Simulation summary

[DFT (r2SCAN)] tetragonal Ti2AgGa [P4/mmm]: nearest-neighbour Ti–Ga distance = 2.77 Å, minimum Ag–Ag interatomic distance = 2.86 Å
[DFT (r2SCAN)] triclinic AgPbAsO4 [P-1]: nearest-neighbour As–O distance = 1.69 Å, nearest-neighbour Ag–O distance = 2.18 Å, nearest-neighbour Pb–O distance = 2.36 Å
[DFT (r2SCAN)] cubic ScAg4In [F-43m]: minimum Ag–Ag interatomic distance = 2.72 Å, nearest-neighbour Ag–In distance = 3.20 Å, nearest-neighbour Sc–Ag distance = 3.20 Å
[r2SCAN+rVV10] monoclinic BaAs2Se4 [Cc]: nearest-neighbour As–Se distance = 2.36 Å, nearest-neighbour Ba–Se distance = 3.26 Å
[DFT (r2SCAN)] rhombohedral Mg2Al3 [R-3m]: minimum Al–Al interatomic distance = 2.82 Å, minimum Mg–Mg interatomic distance = 2.97 Å
[DFT (r2SCAN)] monoclinic KEuBeF6 [P21/m]: nearest-neighbour Be–F distance = 1.53 Å, nearest-neighbour Eu–F distance = 2.30 Å, nearest-neighbour K–F distance = 2.75 Å
[DFT (r2SCAN)] monoclinic Th3B2C3 [P2/m]: nearest-neighbour B–C distance = 1.50 Å, nearest-neighbour Th–C distance = 2.51 Å
[DFT (r2SCAN)] CaYSc2 [P4mm]: minimum Sc–Sc interatomic distance = 3.17 Å, nearest-neighbour Y–Sc distance = 3.33 Å, minimum Ca–Ca interatomic distance = 3.61 Å
[DFT (r2SCAN)] monoclinic Ti2Mo4In3C3 [C2/c]: nearest-neighbour Mo–C distance = 2.11 Å, nearest-neighbour Ti–C distance = 2.12 Å, nearest-neighbour Ti–In distance = 2.97 Å
[DFT (r2SCAN)] tetragonal Y4ScAg [P4/mmm]: nearest-neighbour Y–Ag distance = 3.15 Å, nearest-neighbour Y–Sc distance = 3.44 Å
[r2SCAN+rVV10] Cs3CaGe2Cl9 [P-3m1]: nearest-neighbour Ge–Cl distance = 2.62 Å, nearest-neighbour Ca–Cl distance = 2.68 Å, nearest-neighbour Cs–Cl distance = 3.73 Å
[DFT (r2SCAN)] orthorhombic Sc6Ru5Ag [Immm]: nearest-neighbour Sc–Ru distance = 2.73 Å, nearest-neighbour Sc–Ag distance = 2.85 Å